Calculated properties

[r2SCAN+rVV10] MoSSe bilayer sliding from AbA BcB to AbA CaC stacking, lower layer Se-Mo-S and upper layer S-Mo-Se from the bottom, with +4% biaxial strain applied, stacking notation starts at the bottom, capitals mark anions (remark: not checked against measurements): sliding barrier per area ΔE/A = 1.851 meV/Å², max. interlayer shear stress = 482 MPa, 2D elastic stiffness constant C11 of the monolayer = 99.2 N/m, 2D elastic stiffness constant C12 of the monolayer = 24.8 N/m